Computed values

Task: estimate the PBEsol ΔSCF on r2SCAN+rVV10 geometries result for a surface Al atom (bonded to 3 O, and to F of the adsorbate; 2.8 Å below the adsorbate-free surface's top heavy atom) beside reacted XeF2 (split into Xe (with no bond to the surface) and 2 × F (on Al)) on am-Al2O3 with a surface F concentration of 7.2 at./nm² (adsorption density 0.90 nm⁻²) (remark: its lab check passed, but had no case like this; one small patch, and a learned potential made the glass; the surface is metastable, as it has a lower form; other products may be lower).
Answer: aluminum 2p3/2 core-electron binding energy shift (ΔCEBE) from the same level in the substrate 0.98 eV